First-principles data

We ran rev-vdW-DF2 on a 4-layer stack of BN in Ab Bc Ab Bc stacking (stacking listed bottom to top, anions in uppercase) (remark: not checked against measurements) and found that its VBM relative to the vacuum level above is -5.903 eV and its CBM energy referenced to the top-surface vacuum level is -1.590 eV. When a 3-monolayer-thick WSe<sub>2</sub> film stacked as AbA CaC AbA (stacking listed bottom to top, anions in uppercase) is calculated with r²SCAN+rVV10 (remark: not checked against measurements), the VB edge position at Γ relative to E<sub>vac</sub> on the upper side is -5.153 eV, the layer 1 contribution to the VBM (layers counted from the bottom) is 22 %, the layer 2 contribution to the VBM (layers counted from the bottom) is 56 %, the layer 3 contribution to the VBM (layers counted from the bottom) is 22 %, the CB edge position (0.53 of the way from the zone centre to K) vs. top vacuum level is -3.779 eV and the layer-projected weight of the conduction band minimum (CBM) on layer 1 from the bottom is 22 %.